Computed values

1. HfZrO4 [Pc], Ta on Hf's site next to interstitial H, polar orthorhombic phase, Hf and Zr in alternate (001) planes, charge +1, spin 1/2, about C1 symmetry, nucleus: Zr with 7 O at 2.04 to 2.25 Å, 3.46 Å from the atom with the most spin: HSE06 hybrid DFT (remark: this charge is never the stable one) net spin on the atom (in its Voronoi cell) 0.008 electrons, net s spin on the atom (in its PAW sphere) 0.002 electrons, net d spin on the atom (in its PAW sphere) 0.006 electrons
2. anatase cell of 16 TiO₂ units with neodymium replacing 1 of the titanium atoms and 1 H in the interstices, lowest arrangement found, stress-free: HSE06 on r2SCAN+rVV10 geometries (remark: the same calculation in r2SCAN+rVV10 missed its lab check; the rutile cell is partly reconstructed; the rutile cell can't hold a distortion that may lower it; the frozen 4f shell biases this method; these methods wrongly put other TiO2 phases below rutile) energy relative to the rutile phase -89.7 meV per formula unit